Calculated properties

Task: estimate the N12 result for AgPbSeF (space group #129) (under biaxial strain of -0.5% in the (001) plane).
Answer: E_strain 0.291 meV per atom and mean in-plane stress σ_∥ (positive = tensile) -0.378 GPa